Task: estimate the r²SCAN result for Na2MnTiS4 (P2/m) (remark: the magnetic order is undecided).
Answer: net spin moment 0.62 μ_B/atom

Task: estimate the r²SCAN+rVV10 result for Ag2GaAlTe4 (I-42m).
Answer: net spin moment 0.00 μ_B/atom